{"compound": "KLuO2", "space_group": "R3m, rhombohedral", "method": "DFT-PBEsol", "static dielectric constant ε0": 14.1}